First-principles data

crystal	symmetry	method	computed excess of the least direct gap over the band gap in TASK [eV]
GeMg2N4Sn	Pmn2_1, orthorhombic	TASK	0.00
GaGeO3	P-31m	TASK	0.00
CsZnBr3	Pnma	TASK	0.00
As2OSr4	I4/mmm, tetragonal	TASK	0.08
Cu2O14Sr9Zn4	C2/m, monoclinic	TASK	0.00
BaCaMgP2	Cmc2_1, orthorhombic	TASK	0.16
As2K2Si	Ibam, orthorhombic	TASK	0.25
orthorhombic GeSr2	Pnma, orthorhombic	TASK	0.00